Computed values

In2CuCa [Cmcm], r2SCAN-relaxed structure, a < c < b / r²SCAN with spin–orbit coupling + Boltzmann transport with a constant relaxation time (remark: the same calculation in r2SCAN missed its lab check on Hall coefficients for a constant mean free path) / weak-field ordinary Hall coefficient at 295 K with the magnetic field along the a axis: -2.35 ×10⁻¹⁰ m³/C / ordinary R_H (B ∥ b, B → 0, 295 K): 5.31 ×10⁻¹⁰ m³/C / ordinary part of the weak-field Hall coefficient at 295 K for H//c (R_H < 0 if electron-like): 4.36 ×10⁻¹⁰ m³/C / low-field ordinary Hall constant at 295 K, averaged over field directions (positive if hole-like): 2.44 ×10⁻¹⁰ m³/C